V₂TiLi₃O₆ [C2/m]
functional: r²SCAN
volume per atom: 8.9 Å³ per atom

Li4Ni3Sn3Nb2O16 [Cm]
functional: r2SCAN+U
remark: the crystal is unstable
O₂ release energy: 4.18 eV per molecule

Ni₂Sc₃ [P-1], (100) surface, no spin
functional: r²SCAN
work function: 3.41 eV

γ-Nb4N3 [I4/mmm]
functional: LDA
modulus of elasticity in shear: 161 GPa
Young's modulus E: 414 GPa

V₄Mn₃LaO₁₂ [Im-3]
functional: r2SCAN+U
volume per atom: 10.5 Å³ per atom

ZrMgO₃ [R3c], Cuᵢ defect
functional: the study of a defect (r2SCAN, against HSE06's band edges, with one trapped carrier's self-interaction removed)
energy of formation of the defect with the Fermi energy at the gap centre, in the growth limit that favours it: 2.75 eV
mid-gap formation enthalpy ΔHf of the Cu interstitial (Δμ_Cu = 0 relative to the element): 2.75 eV

GaSc₃N [Pm-3m], (210) surface
functional: r²SCAN
work function: 3.30 eV

Sc2Al [P63/mmc], (11-24) surface
functional: r2SCAN+rVV10
specific surface energy: 1.57 J/m2